When Au4 La1 Pt1 in R3m is calculated with r2SCAN meta-GGA, the ρλ along the worst axis is 20.9 ×10⁻¹⁶ Ω m².
When Mg1 Se4 Zr2 in P2/m is calculated with r2SCAN meta-GGA, the ρλ along the worst axis is 134 ×10⁻¹⁶ Ω m².
We ran r2SCAN meta-GGA on Fe1 Pa1 Si1 in Cmcm and found that its ρλ along the worst axis is 20.7 ×10⁻¹⁶ Ω m².
When Ge1 Ir2 Mg4 Sn1 in P6̄m2 is calculated with r2SCAN meta-GGA, the ρλ along the worst axis is 56.2 ×10⁻¹⁶ Ω m².
We ran r2SCAN meta-GGA on Au2 Pt1 Sr6 in Pnnm and found that its ρλ along the worst axis is 110 ×10⁻¹⁶ Ω m².
When HfTiPd4Al2 in P-6m2 is calculated with r2SCAN meta-GGA, the ρλ along the worst axis is 19.0 ×10⁻¹⁶ Ω m².
We ran r2SCAN meta-GGA on Y1 Zr2 in Cmcm and found that its ρλ along the worst axis is 26.7 ×10⁻¹⁶ Ω m².
We ran r2SCAN meta-GGA on V3WIr4 in Pmmm and found that its ρλ along the worst axis is 10.3 ×10⁻¹⁶ Ω m².